Calculated properties

Q: What does PBEsol give for the band of the symmetric N-H stretch of weakly hydrogen-bonded NH2 bonded to Si (one mode per cell) at the reacting site before the step N-H* + SiMe3(NMe2) → N-SiMe3* + HNMe2 on alpha-cristobalite SiO$_{2}$ (101) surface carrying 4.9 × 10¹⁴ NH$_{2}$/cm² (in-plane cell area of 1.6 nm²) (remark: one of several forms of this termination)?
A: The mean length of the stretching bonds is 1.031 Å.

Q: What does harmonic transition-state theory on r2SCAN+rVV10//rev-vdW-DF2 give for the reaction Al(dmap)I2* → AlI2* + dmap* on Al/Ni-terminated NiAl(110) (dmap: 1-dimethylamino-2-propoxide) (remark: the same calculation in rev-vdW-DF2 missed its lab check on barriers; the barrier may be far too high, as the path may not begin at the reactant's lowest pose; DFT didn't follow the whole path)?
A: The log10 of the backward rate constant in s⁻¹ (300 °C, per site at unit coverages) is 7.5 and the log10 of the reaction probability per collision from the gas (300 °C) is 0.0.

Q: What does PBE0-D3(BJ)/SMD//B3LYP-D4 give for the aqueous cleavage of the Si-O bond of Si(OH)3-OSO2OH (a cluster model of SiO2 in sulfuric acid) by H3PO4 (explicit solvation by 3 further H2O, 1 mol dm⁻³ etchant, by an associative mechanism) (remark: this method missed its lab check; the change with temperature is unreliable)?
A: The log10 of the Eyring rate per bond in s⁻¹ (80 °C, 1 mol/L of etchant) is 6.4 and the log10 of the Eyring rate per bond in s⁻¹ (160 °C, 1 mol/L of etchant) is 7.6.

Task: estimate the r2SCAN+rVV10//rev-vdW-DF2 result for Al(C$_{2}$H$_{5}$)F surface species on an Al$_{3}$Ti(110) slab with aluminum termination (remark: the same calculation in rev-vdW-DF2 missed its lab check).
Answer: formation energy (against Al(s), CH4(g), HF(g) and H2(g)) -1.22 eV

Task: estimate the RPBE ΔSCF on r2SCAN+rVV10 geometries result for an I atom (bonded to Si of the surface) of reacted HI (split into I (on Si) and H (on Si)) on bare NiSi(010), in the setting Pnma, whose b is the shortest axis (coverage 0.89 per nm²) (remark: not checked against measurements; the thin slab distorts; the surface is metastable, as it has a lower form; other products may be lower).
Answer: core-level I 3d5/2 binding-energy shift (relative to I bonded to H in gaseous HI, after adding the adsorbate-free surface's work function) -3.76 eV

Task: estimate the r2SCAN+rVV10//rev-vdW-DF2 result for the breakup of a C6 chain into 2 CCC units (all species adsorbed) on the (10-15) face of ruthenium (chain-C6: a chain of bare carbon atoms) (remark: not checked against measurements).
Answer: reaction energy (each species adsorbed separately) 0.11 eV

Task: estimate the LAK on r2SCAN geometries result for an O atom (bonded to 3 In; 3.33 Å from the defect) at interstitial H (charge -1; as H on metal; nearest metals Ga at 1.5 Å, In at 2.3 Å, In at 2.9 Å, In at 3.1 Å and In at 3.3 Å) in amorphous In-Ga-Zn oxide (In:Ga:Zn = 2:1:1) (remark: such values missed their lab check; a learned potential made the glass; usually not the lowest form at this charge; includes a lasting rearrangement of the glass).
Answer: quadrupole coupling C_Q of ¹⁷O 3.34 MHz

Q: What does r2SCAN-D4//PBE0-D3(BJ) give for the gas-phase reaction Mo(tBu)F5 → MoF5 + tBu?
A: The bond dissociation enthalpy at 298 K is 109.2 kJ/mol.

Q: What does r2SCAN with HSE06 band edges give for a fluorine atom occupying a selenium lattice site (F$_\text{Se}$) in zinc-blende ZnSe (F-43m) (remark: the host's gap may be too narrow; this method missed its lab check)?
A: The transition level above valence band (+1/-1) is 1.98 eV and the transition level below conduction band (+1/-1) is 0.44 eV.

Q: What does r2SCAN give for S dopant on the C sublattice at the Si core of the 30° Shockley partial on the basal plane in silicon carbide (SiC) (P6$_{3}$mc) (4H polytype, Burgers vector 1/3⟨1-100⟩, line along ⟨11-20⟩, glide plane (0001), core structure: glide set, with its core atoms paired along the line, one defect per 12.3 Å of line) (remark: this method missed its lab check in Si)?
A: The binding energy to the dislocation (positive if they attract, Fermi level 0.44 eV above the valence band) is 0.83 eV and the binding energy to the dislocation (positive if they attract, Fermi level 2.44 eV above the valence band) is 1.03 eV.

Q: What does RPBE//rev-vdW-DF2 give for Hf(HBr)(NH$_{2}$)Br on the mixed hafnium/nitrogen-terminated HfN (100) surface (remark: the same calculation in rev-vdW-DF2 missed its lab check; the program warned about an electronic state)?
A: The formation energy (against Hf(s), HBr(g), NH3(g) and H2(g)) is -2.50 eV.

Task: estimate the rev-vdW-DF2 result for the S_Co defect 3.0 Å beneath the Co/Si-terminated (100) surface of CoSi (off-site relaxation of S).
Answer: height of S above the clean surface's top atoms -2.26 Å, displacement of S from the lattice site 0.81 Å, distance from S to the nearest Co 2.15 Å, distance from S to the nearest Si 2.26 Å, Bader charge of S -0.90 e and largest displacement of a host atom 0.68 Å

Q: What does PBEsol give for the step along [010] on the Al-ended (100) surface of RuAl (Pm-3m) (unreconstructed, one layer high) (remark: the same calculation in r2SCAN+rVV10 missed its lab check)?
A: The step formation energy per length (extrapolated to an isolated step from terraces 6.0 to 14.9 Å wide) is 318.1 meV/Å.

Q: What does ωB97M-V//r2SCAN+rVV10 give for HNMe2 adsorbed on aminated monoclinic HfO2(001), with 3.8 bridging NH2 and 3.8 bridging OH per nm² (coverage 0.95 per nm², intact) (remark: not checked against measurements; the surface is metastable, as it has a lower form)?
A: The adsorption energy (negative if bound) is -0.93 eV.

Q: What does r2SCAN ΔSCF on HSE06 geometries give for an Al atom (bonded to 5 O at 1.83 to 1.97 Å; 1.7 Å into the amorphous Al2O3 from the interface at the Ga face (0001) of Al0.25Ga0.75N) in a stack of Al$_{2}$O$_{3}$/Al$_{0.25}$Ga$_{0.75}$N(0001) stack (remark: atoms' shifts narrowly missed their lab check; one small model of the interface; the glass has partly ordered; the frozen core made Al's shifts 12% off in test molecules; includes this model's interface dipole)?
A: The core-level Al 2p binding-energy shift (relative to the mean line inside the Al0.25Ga0.75N) is 1.56 eV.

Q: What does PBEsol give for ZrIn2 (I41/amd) (r2SCAN structure)?
A: The mean Fermi velocity is 5.45 ×10⁵ m/s.

Task: estimate the r2SCAN ΔSCF result for a Ti atom (bonded to 4 N at 2.02 to 2.15 Å and 2 O at 2.03 to 2.22 Å; 2.2 Å from the defect's centre; in the electrode's outer plane) at an N vacancy (in the electrode's outer plane) in a stack of TiN(001)–amorphous Al$_{2}$O$_{3}$–TiN(001) junction with O added at an areal density of 5.2 nm⁻² (remark: atoms' shifts narrowly missed their lab check; one small model of the interface; the stack has a lower, rebuilt form; includes a wider rearrangement of the stack; atoms move off their sites).
Answer: core-level Ti 2p binding-energy shift (relative to the same atom without the defect) -0.05 eV

Task: estimate the ωB97X-D3(BJ) result for the vapor-phase oxidative addition (OA) step Ru(CO)$_{4}$ + H$_{2}$ → RuH$_{2}$(CO)$_{4}$.
Answer: H-H distance (broken bond, in the product) 2.15 Å, H-H Mayer bond order (broken bond, in the product) 0.00, Ru-H distance (new bond in the product) 1.63 Å, Ru-H Mayer bond order (new bond in the product) 0.81 and Hirshfeld charge on the Ru in the product 0.17 e

Task: estimate the HSE06 result for a Hf atom (bonded to 6 O at 1.91 to 2.19 Å; 1.7 Å into the monoclinic HfO2 from the interface) in a stack of monoclinic HfO2(001) on amorphous SiO2 (remark: one small model of the interface).
Answer: intrinsic-atomic-orbital (IAO) charge of Hf (ground state) 1.50 e

Task: estimate the CCSD(T)//ωB97X-D3(BJ) result for gaseous CH2FI (name: fluoroiodomethane) (remark: not checked against measurements; not a one-electron transition, so may not be a spectrum's first strong band).
Answer: anion vertical detachment energy (the anion is in loosely held pieces) 3.19 eV

Q: What does B2GP-PLYP-D3(BJ)//ωB97X-D3(BJ) give for the Cl⁻ + ReCl⁺ ion-pair channel of gas-phase ReCl$_{2}$ under electron impact (remark: not checked against measurements)?
A: The thermochemical threshold energy at 0 K is 8.84 eV.

Q: What does r2SCAN give for O at the coincidence interface of Mo(110) with Si-terminated 3C-SiC(111) (one solute atom per 0.84 nm², matched at 6:5 surface cells, rotated by 19.5°, SiC strained by 2.3% and 0.2%) (remark: this method missed its lab check; an idealized interface, with no sites tried inside the SiC)?
A: The Rice-Wang change in the work of separation per solute atom (negative if embrittling) (solute on the Mo fracture surface) is -1.87 eV and the change in the work of separation per area (solute on the Mo fracture surface) is -0.36 J/m².

Task: estimate the B2GP-PLYP-D3(BJ)//ωB97X-D3(BJ) result for the F⁻ + ZrCl$_{2}$⁺ ion-pair channel of gas-phase ZrFCl$_{2}$ under electron impact (remark: not checked against measurements).
Answer: thermochemical threshold energy at 0 K 10.69 eV

Q: What does rev-vdW-DF2 give for C$_{2}$H$_{2}$ adsorption on Si-terminated MnP-type RhSi(011), axes ordered b < a < c (remark: this method missed its lab check on binding energies)?
A: The harmonic free energy of adsorption at 10 Pa (200 °C) is -0.89 eV, the harmonic free energy of adsorption at 10 Pa (300 °C) is -0.62 eV and the harmonic free energy of adsorption at 10 Pa (400 °C) is -0.36 eV.